Computed values

Crystal & System & Method & Remark & Result \\
\hline
NO-covered Mo/Si-terminated tetragonal MoSi2(110) & slab cell with a surface area of 1.25 nm² & harmonic free energies on RPBE//rev-vdW-DF2 & not checked against measurements; rough, and ignores reactions & θeq at 200 °C and 10 Pa NO 6.4 per nm²; θeq at 300 °C and 10 Pa NO 6.4 per nm²; θeq at 400 °C and 10 Pa NO 6.4 per nm² \\
amorphous In-Ga-Zn oxide (In:Ga:Zn = 5:1:3) & O atom (bonded to 4 In at 2.15 to 2.35 Å), defect-free, quenched sample 1 & LAK on r2SCAN geometries & such values missed their lab check; a learned potential made the glass & C_Q (e²qQ/h) of ¹⁷O 2.10 MHz \\
the reaction SiF* + H* → HF* + Si* on Si/Ti-terminated C54-TiSi2(131) (axes a < b < c) & - & harmonic transition-state theory on rev-vdW-DF2 & this method missed its lab check on barriers; only an estimate, as no saddle converged & log10 of the forward rate constant in site⁻¹ s⁻¹ at 200 °C and unit coverages 5.6; log10 of the forward rate constant in site⁻¹ s⁻¹ at 300 °C and unit coverages 6.8; log10 of the forward rate constant in site⁻¹ s⁻¹ at 400 °C and unit coverages 7.7; log10 of the reverse rate constant in s⁻¹ at 300 °C, per site at unit coverages 11.5 \\
borophosphosilicate glass (Si28B6P4O75, B:P:Si = 3:2:14) & reaction P=O + H2O → P(OH)-OH of one molecule with one P=O bond, at one 1.46 Å double bond between the attacked P (bonded to 4 O) and O (bonded to 1 P), selected for its low transition state & transition-state theory on r2SCAN+rVV10 & not checked against measurements; the glass is a bond-switching model; other bonds change too; a higher saddle may lie on the way; no tunnelling or back reaction & log10(A/s⁻¹) at 25 °C (ZPE term included in A) 13.9; log10 of the reaction rate constant k in s⁻¹ at 400 °C, starting from the molecular precursor state beside the bond 8.8; log10(r/s⁻¹) for the per-bond rate r at 400 °C and an equilibrium gas pressure of 1 bar 1.8; log10(A/s⁻¹) at 400 °C (ZPE term included in A) 12.9; log10 of the reaction rate constant k in s⁻¹ at 900 °C, starting from the molecular precursor state beside the bond 10.3; log10(r/s⁻¹) for the per-bond rate r at 900 °C and an equilibrium gas pressure of 1 bar 3.0 \\
bcc W(110) with one adsorbed C atom per cell & 114 Å² surface cell & PBEsol with spin–orbit coupling + Boltzmann transport & the same calculation in r2SCAN missed its lab check & 1 − p, with p the Fuchs specularity parameter (0 for specular reflection) 0.364; surface-scattering contribution to the resistivity–thickness product per surface, thick-film limit, averaged over current directions 5.74 μΩ cm nm; resistivity increase due to surface scattering times film thickness, per surface, for thick films carrying current along [001] 6.67 μΩ cm nm; resistivity increase due to surface scattering times film thickness, per surface, for thick films carrying current along [1-10] 4.80 μΩ cm nm; diffuse electron scattering cross section per defect 33.7 Å²; Δ(ρt)/nd with nd in nm⁻² (clean surface as reference) 5.32 μΩ cm nm \\
Ga- and Ta-codoped o-HfO2 (Pca2₁), Ga at 12.5% and Ta at 12.5% of the cation sublattice & mechanically free, single Hf24Ga4Ta4O64 SQS, monodomain, long axis as 1, polarization as 3, sign of P taken from the fluorite reference & r2SCAN meta-GGA & not checked against measurements; the polar phase is strongly distorted; uncertain, as one strain is very soft & d31 piezoelectric coefficient -81.5 pm/V; d32 piezoelectric coefficient 1.8 pm/V; d15 piezoelectric coefficient -40.8 pm/V; d24 piezoelectric coefficient 3.8 pm/V \\
fluorinated silica glass (SiOF) at 7 at.% F (simulated as Si36F8O68) & reaction Si-O + HCl → Si-Cl + H-O of one molecule with one Si-O bond, at one 1.59 Å bond picked as typical, with the attacked Si bonded to 1 F and 3 O, and the leaving O to 2 Si at an angle of 153° to the bond, in the product & r2SCAN+rVV10 & the glass is a bond-switching model; the attacked bond doesn't fully break & Si···O separation of the attacked centre and the leaving atom 1.81 Å; interatomic distance from the attacked Si center to the Cl of the reacting molecule 2.09 Å; distance d(Cl–H) between the molecule's Cl and the H being transferred 3.95 Å; d(O_leaving–H_transferred) 0.98 Å \\
tetragonal (P42/nmc) Hf0.75Zr0.25O2 with Ba on 3.12% of the cation sites and compensating vacancies on 1.56% of the O sites & stress-free, one quasi-random Hf23Zr8BaO63 cell & HSE06 hybrid DFT & the same calculation in r2SCAN+rVV10 missed its lab check; the tetragonal cell is distorted, and is tetragonal only on average & mean static dielectric constant at fixed strain 36.1; lowest eigenvalue of the clamped static dielectric tensor 29.1; intermediate principal static dielectric constant (strain-clamped) 32.0; largest principal low-frequency dielectric constant, clamped (fixed strain) 47.1 \\
surface reaction CHCO_ads → CHC_ads + O_ads on single-crystal Ru(10-15) & - & harmonic transition-state theory on RPBE//rev-vdW-DF2 & - & log10 kf(200 °C) in s⁻¹ 4.9; log10 kf(300 °C) in s⁻¹ 6.3; log10 kf(400 °C) in s⁻¹ 7.3; log10 of the reverse rate constant in s⁻¹ at 300 °C, per site at unit coverages -4.9 \\
one added water molecule (whole or as two hydroxyls) in amorphous In-Zn oxide (In:Zn = 1:1) & at a site beside a void where it rests at charge 0 as two hydroxyls, with O bonded to Zn at 1.99 Å, Zn at 2.10 Å, In at 2.30 Å, and O bonded to In at 2.15 Å, In at 2.23 Å, Fermi level at the conduction band minimum, against water vapour & HISS & a learned potential made the glass; not checked against measurements, and a related check on crystals missed; without dispersion; one site in one model & E^f (q = 0) -1.24 eV \\
gaseous MgH(OH) & name: hydrido(hydroxo)magnesium & binary-encounter-Bethe (BEB) theory on Hartree-Fock orbitals with an ωB97M-V threshold & not checked against measurements & Maxwellian EII rate coefficient at kT_e = 2 eV 1.6e-16 m³/s; Maxwellian EII rate coefficient at kT_e = 3 eV 1.3e-15 m³/s; Maxwellian EII rate coefficient at kT_e = 5 eV 8.4e-15 m³/s; Maxwellian EII rate coefficient at kT_e = 10 eV 4e-14 m³/s \\
H abstraction from SiH3OC(CH3)(CHC(CH3)(O))* by the Ru/Si-terminated CsCl-type RuSi(110) surface to give SiH2OC(CH3)(CHC(CH3)(O))* and H* & - & harmonic transition-state theory on RPBE//rev-vdW-DF2 & it probably has a faster way to split & log10 of the reverse rate constant in s⁻¹ at 300 °C, per site at unit coverages 10.2; log10 of the probability of reaction per surface impingement from the gas at 300 °C -6.8 \\
single Cl-for-O substitution in an amorphous oxide with cation composition In:Ga:Zn = 2:2:1 & substituting for O that had bonds to Ga (1.93 Å), In (2.09 and 2.15 Å) and Zn (2.15 Å), n-type limit (EF at CBM), ½Cl2 and ½O2 reservoirs & HSE06 (relaxed in HSE06) & a learned potential made the glass; not checked against measurements; one site in one model; includes a lasting rearrangement of the glass & E^f (q = -1) 3.35 eV \\
porous OSG low-k dielectric (SiCOH) with Si:CH3 = 3:2 (represented by Si27C18O45H54) & one HF molecule, diffusion bottleneck in a single cell, its center 2.26 Å from the closest atom of the guest-free glass, closest contact d(H···H) = 2.10 Å & transition-state theory on r2SCAN+rVV10 & not checked against measurements; the glass is a bond-switching model; one of the path's saddles is unconfirmed, so the barrier may be too low; a lower path may be missing; uncertain by an order of magnitude or more; a real film may be far more permeable & decimal logarithm of the permeability P (mol m⁻¹ s⁻¹ Pa⁻¹) of that simulation cell in the dilute-gas limit at 200 °C -10.9; decimal logarithm of the permeability P (mol m⁻¹ s⁻¹ Pa⁻¹) of that simulation cell in the dilute-gas limit at 400 °C -11.6 \\
bare RuAl (110) substrate & F atom (in F3Si; bonded to Si; one of 2 alike) of reacted SiF4 (split into F3Si (on Ru) and F (on Al and Ru)), adsorbed at an areal density of 1.00/nm² & r2SCAN on r2SCAN+rVV10 geometries & other products may be lower & initial-state Bader charge of F (no core hole) -0.84 e; Bader charge of F with the core hole (hole charge included) -0.05 e; increase in the adsorbate's Bader electron population with the core hole (an overestimate of the charge transfer) 0.67; max–min spread in initial-state F 1s chemical shifts among like atoms 0.11 eV \\
gaseous BClI2 & name: chlorodiiodoborane & ωB97M-V without VV10//ωB97X-D3(BJ) & not checked against measurements & mean static electronic polarisability 14.5 Å3 \\